AcK2CsI6 (R3) by r²SCAN+rVV10 -> average Bader volume of Cs 41.4 Å³, average Bader volume of K 22.9 Å³, average Bader volume of Ac 27.5 Å³, average Bader volume of I 60.7 Å³
Zn9Ni2La3 (Immm) by DFT-r2SCAN -> average Bader volume of La 22.3 Å³, average Bader volume of Ni 16.4 Å³, average Bader volume of Zn 17.6 Å³
Pd6La2Sb3 (P-62m) by DFT-r2SCAN -> average Bader volume of La 22.4 Å³, average Bader volume of Pd 20.9 Å³, average Bader volume of Sb 23.1 Å³
Al5Rh4Fe (P4/mmm) by DFT-r2SCAN -> average Bader volume of Fe 18.3 Å³, average Bader volume of Rh 21.2 Å³, average Bader volume of Al 5.0 Å³